Calculated properties

[r²SCAN+rVV10 with PBEsol's Born charges and ε∞] rock-salt MgO supercell with 1 of its 16 Mg atoms replaced by Be, (001) film at -1% biaxial strain, space group Cm, pseudocubic axes a ≤ b, single domain at 0 K and fixed strain (remark: this method missed its lab check; r2SCAN+rVV10 misses the rise in permittivity seen in real (Be,Mg)O films): average static dielectric constant = 9.73, static out-of-plane permittivity = 10.7, static κ along the a axis = 9.26, static relative permittivity along the b axis = 9.26, c-axis static κ = 10.7
[r²SCAN+rVV10] vacancy-compensated La-doped Hf0.5Zr0.5O2 (monoclinic, P21/c) with 12.5% La on cation sites and 3.12% vacancies on O sites, epitaxial constraint: polar phase (001), biaxial strain 0%, orientation of lowest energy for this phase, 1 SQS, Hf14Zr14La4O62 (remark: not checked against measurements): mean static relative permittivity at constant strain = 19.5, static permittivity normal to the film at fixed strain, with its long axis along the film's normal and its twofold axis in the film's plane = 17.1, direction-averaged optical permittivity = 4.67, lowest eigenvalue of the clamped static dielectric tensor = 16.9, ε2^S (static, ε1^S ≤ ε2^S ≤ ε3^S, principal values) = 20.4, maximum principal value of the clamped static dielectric tensor (constant strain) = 21.2
[r²SCAN+rVV10] monoclinic P21/c ZrO2 co-doped with Ba (6.25%) and W (6.25%) on the cation sublattice, zero external stress, random alloy modelled by one Zr28Ba2W2O64 SQS: mean static relative permittivity at constant strain = 24.1, lowest eigenvalue of the clamped static dielectric tensor = 19.5, ε2^S (static, ε1^S ≤ ε2^S ≤ ε3^S, principal values) = 25.4, maximum principal value of the clamped static dielectric tensor (constant strain) = 27.5
[PBEsol] a (001) superlattice of rutile TiO2 and SiO2, 1 and 1 cation planes in turn, stress-free, space group Cmmm, the ideal rutile cell's axes a ≤ b, single domain at 0 K and fixed strain (remark: the same calculation in r2SCAN+rVV10 missed its lab check; functionals disagree over twofold along one direction; undoped rutile TiO2 comes out much too soft): average static dielectric constant = 157, out-of-plane static dielectric constant = 415, static κ along the a axis = 27.4, static relative permittivity along the b axis = 27.4, c-axis static κ = 415